Calculations on monoclinic Ba₄CuAuO₄Cl₂ (space group C2/m) with r²SCAN yield an energy of formation of -2.33 eV per atom.
With r2SCAN+D3(BJ), we obtain for rhombohedral TiSnPtS₆ (space group R3) a lattice constant a of 6.124 Å, a lattice constant c of 17.27 Å, a density of 4.919 g/cm³, a mean distance to the nearest neighbour of 2.411 Å, a shortest distance from S to its first shell of neighbours of 2.391 Å and a longest distance from S to its first shell of neighbours of 2.580 Å.
Calculations on hexagonal ScZrN (space group P6̄m2) with MS-PBEl yield an energy of formation of -1.20 eV per atom.
With TM, we obtain for cubic In₃Ga (space group Pm3̄m) a volume of 22.9 Å³ per atom.